Within LAK on r2SCAN geometries, an O atom (neighbours Ga at 1.85 Å (which has 4 O), In at 2.21 Å (5 O), In at 2.28 Å (5 O), Zn at 2.40 Å (5 O); 3.46 Å from the defect) at an O vacancy holding two H (charge +1; as one H on metal and a hydroxyl; the missing O was bonded to 1 In and 2 Ga; nearest metals Ga at 2.0 Å, Ga at 2.2 Å, In at 2.3 Å, Zn at 2.9 Å and Zn at 3.0 Å) in amorphous InGaZnO4 (a-InGaZnO4) (remark: a learned potential made the glass; it may ionize in a larger cell; this form is never the stable one in HSE06) is found to have a net s spin on the atom (in its PAW sphere) of 0.008 electrons and a net p spin on the atom (in its PAW sphere) of 0.032 electrons.
An H atom (neighbours Ga at 1.77 Å (which has 4 O), Ga at 1.94 Å (4 O); nearest O at 1.54 and 2.28 Å) at interstitial H (charge 0; as H on metal; nearest metals Ga at 1.8 Å, Ga at 1.9 Å, Ga at 2.4 Å, Ga at 2.9 Å and Ga at 3.0 Å) in amorphous Ga2O3 (a-Ga2O3) was studied in LAK on r2SCAN geometries (remark: a learned potential made the glass; the structure isn't a minimum in HSE06; this form is never the stable one in HSE06), where its net s spin on the atom (in its PAW sphere) equals 0.217 electrons.
A Ga atom (neighbours O at 1.84, 1.88, 1.89 and 1.98 Å; nearest metal Ga at 2.89 Å; 1.8 Å from the defect) at an O vacancy (charge +1; the missing O was bonded to 3 Ga; nearest metals Ga at 1.8 Å, Ga at 1.9 Å, Ga at 2.5 Å, Zn at 3.1 Å and Ga at 3.4 Å) in amorphous oxide of Ga and Zn in the atomic ratio 5:1 was studied in r2SCAN (remark: a learned potential made the glass; this form is never the stable one in HSE06), where its net s spin on the atom (in its PAW sphere) equals 0.027 electrons, its net p spin on the atom (in its PAW sphere) equals 0.030 electrons and its net d spin on the atom (in its PAW sphere) equals 0.010 electrons.
Within HSE06 on r2SCAN geometries, an In atom (neighbours O at 2.13, 2.14, 2.16, 2.19, 2.25 and 2.39 Å; nearest metal In at 2.98 Å; 5.56 Å from the defect) at an O vacancy holding one H (charge 0; as H on metal; the missing O was bonded to 1 In and 2 Zn; nearest metals Zn at 1.8 Å, Zn at 2.2 Å, Zn at 2.8 Å, In at 3.0 Å and Zn at 3.3 Å) in amorphous 1:1:2 indium-gallium-zinc oxide (remark: a learned potential made the glass; it may ionize in a larger cell; this form is never the stable one in HSE06) is found to have a net s spin on the atom (in its PAW sphere) of 0.006 electrons, a net p spin on the atom (in its PAW sphere) of 0.002 electrons and a net d spin on the atom (in its PAW sphere) of 0.001 electrons.
Within r2SCAN, a Ga atom (neighbours O at 1.82, 1.83 and 1.91 Å; nearest metal Ga at 2.81 Å; 2.03 Å from the defect) with the most spin in its sphere at an O vacancy (charge +1; the missing O was bonded to 1 In, 1 Ga and 1 Zn; nearest metals Ga at 2.0 Å, Zn at 2.2 Å, In at 2.3 Å, In at 2.9 Å and Zn at 3.2 Å) in amorphous 2:1:3 indium-gallium-zinc oxide (remark: a learned potential made the glass; this form is never the stable one in HSE06) is found to have a net s spin on the atom (in its PAW sphere) of 0.082 electrons, a net p spin on the atom (in its PAW sphere) of 0.099 electrons and a net d spin on the atom (in its PAW sphere) of 0.004 electrons.
Within HSE06 on r2SCAN geometries, a Ga atom (neighbours O at 1.87, 1.88 and 1.89 Å; nearest metal Zn at 2.90 Å; 1.75 Å from the defect) with the most spin in its sphere at an O vacancy (charge +1; the missing O was bonded to 2 Ga and 2 Zn; nearest metals Zn at 1.6 Å, Ga at 1.8 Å, Ga at 2.3 Å, Zn at 2.4 Å and Ga at 3.4 Å) in amorphous 1:3:2 indium-gallium-zinc oxide (remark: a learned potential made the glass; this form is never the stable one in HSE06) is found to have a net s spin on the atom (in its PAW sphere) of 0.118 electrons, a net p spin on the atom (in its PAW sphere) of 0.104 electrons and a net d spin on the atom (in its PAW sphere) of 0.008 electrons.
An O atom (neighbours Ga at 1.79 Å (which has 3 O), Zn at 1.94 Å (5 O), Zn at 1.97 Å (4 O); 2.89 Å from the defect) at an O vacancy (charge +1; the missing O was bonded to 3 Ga; nearest metals Ga at 1.6 Å, Ga at 1.9 Å, Ga at 2.7 Å, Zn at 3.2 Å and Zn at 3.2 Å) in amorphous oxide of Ga and Zn in the atomic ratio 1:1 was studied in r2SCAN (remark: a learned potential made the glass; this form is never the stable one in HSE06), where its net s spin on the atom (in its PAW sphere) equals 0.003 electrons and its net p spin on the atom (in its PAW sphere) equals 0.087 electrons.
Within LAK on r2SCAN geometries, an In atom (neighbours O at 2.06, 2.06, 2.13, 2.15 and 2.46 Å; nearest metal Zn at 2.77 Å; 2.12 Å from the defect) at an O vacancy (charge +1; the missing O was bonded to 3 In and 1 Zn; nearest metals Zn at 1.8 Å, In at 2.1 Å, In at 2.1 Å, In at 2.9 Å and In at 3.1 Å) in amorphous In-Zn oxide (In:Zn = 1:1) (remark: a learned potential made the glass; it may ionize in a larger cell; this form is never the stable one in HSE06) is found to have a net s spin on the atom (in its PAW sphere) of -0.003 electrons, a net p spin on the atom (in its PAW sphere) of 0.002 electrons and a net d spin on the atom (in its PAW sphere) of 0.007 electrons.
An In atom (neighbours O at 2.06, 2.12, 2.16, 2.19 and 2.20 Å; nearest metal Ga at 2.90 Å; 4.35 Å from the defect) at an O vacancy (charge +1; the missing O was bonded to 2 In and 1 Ga; nearest metals Ga at 1.8 Å, In at 2.2 Å, In at 2.6 Å, In at 3.2 Å and In at 3.4 Å) in amorphous oxide of In and Ga in the atomic ratio 2:1 was studied in LAK on r2SCAN geometries (remark: a learned potential made the glass; it may ionize in a larger cell; this form is never the stable one in HSE06), where its net s spin on the atom (in its PAW sphere) equals 0.004 electrons, its net p spin on the atom (in its PAW sphere) equals 0.003 electrons and its net d spin on the atom (in its PAW sphere) equals 0.000 electrons.
An H atom (neighbours Ga at 1.61 Å (which has 4 O), Zn at 1.81 Å (4 O); nearest O at 2.32 and 2.48 Å) at an O vacancy holding one H (charge 0; as H on metal; the missing O was bonded to 1 Ga and 3 Zn; nearest metals Zn at 1.5 Å, Ga at 2.1 Å, Zn at 2.6 Å, Zn at 3.1 Å and Ga at 3.2 Å) in amorphous 1:3:6 indium-gallium-zinc oxide was studied in HSE06 on r2SCAN geometries (remark: a learned potential made the glass; this form is never the stable one in HSE06), where its net s spin on the atom (in its PAW sphere) equals 0.002 electrons.
An In atom (neighbours O at 2.10, 2.11, 2.12, 2.14 and 2.15 Å; nearest metal Ga at 2.93 Å; 4.26 Å from the defect) at an O vacancy holding two H (charge +1; as two H on metals; the missing O was bonded to 1 In and 2 Ga; nearest metals Ga at 1.8 Å, In at 2.4 Å, In at 3.1 Å, Ga at 3.3 Å and Ga at 3.4 Å) in amorphous In-Ga oxide (In:Ga = 1:2) was studied in r2SCAN (remark: a learned potential made the glass; this form is never the stable one in HSE06), where its net s spin on the atom (in its PAW sphere) equals 0.001 electrons, its net p spin on the atom (in its PAW sphere) equals 0.001 electrons and its net d spin on the atom (in its PAW sphere) equals 0.001 electrons.
Within LAK on r2SCAN geometries, a Zn atom (neighbours O at 1.88, 1.98 and 2.04 Å; H at 1.60 Å; nearest metal Zn at 2.79 Å; 1.6 Å from the defect) at an O vacancy holding one H (charge 0; as H on metal; the missing O was bonded to 4 Zn; nearest metals Zn at 1.7 Å, Zn at 2.1 Å, Zn at 2.2 Å, Zn at 2.7 Å and Ga at 3.2 Å) in amorphous oxide of Ga and Zn in the atomic ratio 1:5 (remark: a learned potential made the glass; it may ionize in a larger cell; this form is never the stable one in HSE06) is found to have a net s spin on the atom (in its PAW sphere) of 0.016 electrons, a net p spin on the atom (in its PAW sphere) of 0.017 electrons and a net d spin on the atom (in its PAW sphere) of 0.001 electrons.
An O atom (neighbours Zn at 2.00 Å (which has 5 O), Zn at 2.03 Å (4 O), Zn at 2.03 Å (5 O), In at 2.11 Å (5 O); 2.57 Å from the defect) at interstitial H (charge 0; as H on metal; nearest metals Zn at 1.7 Å, Zn at 2.1 Å, Zn at 2.5 Å, Zn at 2.8 Å and Zn at 3.1 Å) in amorphous In-Zn oxide (In:Zn = 1:3) was studied in r2SCAN (remark: a learned potential made the glass; the structure isn't a minimum in HSE06; this form is never the stable one in HSE06), where its net s spin on the atom (in its PAW sphere) equals 0.003 electrons and its net p spin on the atom (in its PAW sphere) equals 0.091 electrons.
An In atom (neighbours O at 2.10, 2.15, 2.16, 2.21, 2.24 and 2.28 Å; nearest metal Ga at 2.99 Å; 3.65 Å from the defect) at an O vacancy (charge +1; the missing O was bonded to 1 In, 1 Ga and 1 Zn; nearest metals Zn at 2.1 Å, In at 2.4 Å, Ga at 2.4 Å, Ga at 2.6 Å and Zn at 3.2 Å) in amorphous 3:2:1 indium-gallium-zinc oxide was studied in HSE06 on r2SCAN geometries (remark: a learned potential made the glass; this form is never the stable one in HSE06), where its net s spin on the atom (in its PAW sphere) equals 0.002 electrons, its net p spin on the atom (in its PAW sphere) equals 0.001 electrons and its net d spin on the atom (in its PAW sphere) equals 0.000 electrons.
Within LAK on r2SCAN geometries, a Ga atom (neighbours O at 1.80, 1.83 and 1.84 Å; nearest metal Ga at 3.06 Å; 1.93 Å from the defect) with the most spin in its sphere at an O vacancy (charge +1; the missing O was bonded to 2 Ga and 1 Zn; nearest metals Ga at 1.8 Å, Ga at 1.9 Å, Zn at 2.1 Å, Ga at 3.2 Å and In at 3.5 Å) in amorphous 10:1:1 indium-gallium-zinc oxide (remark: a learned potential made the glass; it may ionize in a larger cell; this form is never the stable one in HSE06) is found to have a net s spin on the atom (in its PAW sphere) of 0.037 electrons, a net p spin on the atom (in its PAW sphere) of 0.055 electrons and a net d spin on the atom (in its PAW sphere) of 0.012 electrons.
Within LAK on r2SCAN geometries, an In atom (neighbours O at 2.03, 2.09, 2.10, 2.19 and 2.28 Å; nearest metal Zn at 3.12 Å; 4.41 Å from the defect) at an O vacancy holding two H (charge +1; as H2; the missing O was bonded to 3 Ga; nearest metals Ga at 1.9 Å, Ga at 2.4 Å, Ga at 2.8 Å, Ga at 3.0 Å and Ga at 3.2 Å) in amorphous 1:4:1 indium-gallium-zinc oxide (remark: a learned potential made the glass; this form is never the stable one in HSE06) is found to have a net s spin on the atom (in its PAW sphere) of 0.003 electrons, a net p spin on the atom (in its PAW sphere) of 0.002 electrons and a net d spin on the atom (in its PAW sphere) of 0.001 electrons.
Within LAK on r2SCAN geometries, a Zn atom (neighbours O at 1.94, 1.99 and 2.09 Å; H at 1.80 and 1.95 Å; nearest metal Zn at 2.96 Å; 1.8 Å from the defect) at an O vacancy holding two H (charge +1; as two H on metals; the missing O was bonded to 2 In and 2 Zn; nearest metals Zn at 2.0 Å, In at 2.0 Å, Zn at 2.2 Å, In at 2.9 Å and Ga at 3.0 Å) in amorphous 1:1:4 indium-gallium-zinc oxide (remark: a learned potential made the glass; the structure isn't a minimum in HSE06; this form is never the stable one in HSE06) is found to have a net s spin on the atom (in its PAW sphere) of -0.007 electrons, a net p spin on the atom (in its PAW sphere) of -0.003 electrons and a net d spin on the atom (in its PAW sphere) of 0.056 electrons.
Within HSE06 on r2SCAN geometries, a Ga atom (neighbours O at 1.86, 1.97 and 1.99 Å; nearest metal Zn at 3.16 Å; 1.67 Å from the defect) with the most spin in its sphere at an O vacancy (charge +1; the missing O was bonded to 3 Ga; nearest metals Ga at 1.7 Å, Ga at 2.7 Å, Ga at 3.2 Å, Zn at 3.3 Å and Zn at 3.4 Å) in amorphous 1:2:1 indium-gallium-zinc oxide (remark: a learned potential made the glass; this form is never the stable one in HSE06) is found to have a net s spin on the atom (in its PAW sphere) of 0.206 electrons, a net p spin on the atom (in its PAW sphere) of 0.114 electrons and a net d spin on the atom (in its PAW sphere) of 0.005 electrons.
An In atom (neighbours O at 2.07, 2.09, 2.13, 2.21 and 2.39 Å; nearest metal In at 3.27 Å; 2.24 Å from the defect) at an O vacancy (charge +1; the missing O was bonded to 4 In; nearest metals In at 1.7 Å, In at 2.2 Å, In at 2.3 Å, In at 2.4 Å and Zn at 3.7 Å) in amorphous 5:1:6 indium-gallium-zinc oxide was studied in r2SCAN (remark: a learned potential made the glass; it may ionize in a larger cell; this form is never the stable one in HSE06), where its net s spin on the atom (in its PAW sphere) equals 0.013 electrons, its net p spin on the atom (in its PAW sphere) equals 0.003 electrons and its net d spin on the atom (in its PAW sphere) equals 0.001 electrons.
Within r2SCAN, a Ga atom (neighbours O at 1.84, 1.88 and 1.89 Å; H at 1.58 Å; nearest metal Ga at 2.77 Å; 1.58 Å from the defect) at an O vacancy holding one H (charge 0; as H on metal; the missing O was bonded to 1 In and 2 Ga; nearest metals Ga at 1.8 Å, Ga at 2.0 Å, In at 2.1 Å, Ga at 3.6 Å and Ga at 3.6 Å) in amorphous oxide of In and Ga in the atomic ratio 1:5 (remark: a learned potential made the glass; it may ionize in a larger cell; this form is never the stable one in HSE06) is found to have a net s spin on the atom (in its PAW sphere) of 0.007 electrons, a net p spin on the atom (in its PAW sphere) of 0.011 electrons and a net d spin on the atom (in its PAW sphere) of 0.005 electrons.
Within r2SCAN, an O atom (neighbours Zn at 1.91 Å (which has 4 O), Zn at 1.97 Å (4 O), In at 2.15 Å (5 O), In at 2.36 Å (6 O); 2.5 Å from the defect) at an O vacancy holding one H (charge 0; as H on metal; the missing O was bonded to 1 In, 1 Ga and 2 Zn; nearest metals In at 1.7 Å, In at 2.2 Å, In at 2.3 Å, Zn at 2.9 Å and Ga at 3.4 Å) in amorphous 4:2:3 indium-gallium-zinc oxide (remark: a learned potential made the glass; this form is never the stable one in HSE06) is found to have a net s spin on the atom (in its PAW sphere) of 0.003 electrons and a net p spin on the atom (in its PAW sphere) of 0.041 electrons.
Within HSE06 on r2SCAN geometries, an In atom (neighbours O at 2.11, 2.13, 2.14, 2.14 and 2.25 Å; nearest metal In at 3.18 Å; 2.17 Å from the defect) at an O vacancy (charge +1; the missing O was bonded to 4 In; nearest metals In at 1.9 Å, In at 2.2 Å, In at 2.2 Å, In at 2.7 Å and In at 4.0 Å) in amorphous In2O3 (a-In2O3) (remark: a learned potential made the glass; it may ionize in a larger cell; this form is never the stable one in HSE06) is found to have a net s spin on the atom (in its PAW sphere) of 0.007 electrons, a net p spin on the atom (in its PAW sphere) of 0.005 electrons and a net d spin on the atom (in its PAW sphere) of 0.003 electrons.
Within LAK on r2SCAN geometries, an O atom (neighbours Zn at 1.94 Å (which has 4 O), Zn at 2.00 Å (4 O), In at 2.11 Å (4 O); 3.22 Å from the defect) at an O vacancy (charge +1; the missing O was bonded to 2 In and 2 Zn; nearest metals Zn at 1.7 Å, In at 2.1 Å, Zn at 2.3 Å, In at 2.4 Å and In at 3.8 Å) in amorphous 3:1:1 indium-gallium-zinc oxide (remark: a learned potential made the glass; it may ionize in a larger cell; this form is never the stable one in HSE06) is found to have a net s spin on the atom (in its PAW sphere) of 0.008 electrons and a net p spin on the atom (in its PAW sphere) of 0.085 electrons.
A Zn atom (neighbours O at 1.90, 1.94, 1.95 and 2.07 Å; nearest metal In at 2.97 Å; 4.34 Å from the defect) at interstitial H (charge 0; as H on metal; nearest metals Zn at 1.7 Å, In at 2.1 Å, Zn at 3.0 Å, Zn at 3.3 Å and In at 3.4 Å) in amorphous oxide of In and Zn in the atomic ratio 2:1 was studied in r2SCAN (remark: a learned potential made the glass; the structure isn't a minimum in HSE06; this form is never the stable one in HSE06), where its net s spin on the atom (in its PAW sphere) equals 0.000 electrons, its net p spin on the atom (in its PAW sphere) equals 0.007 electrons and its net d spin on the atom (in its PAW sphere) equals 0.016 electrons.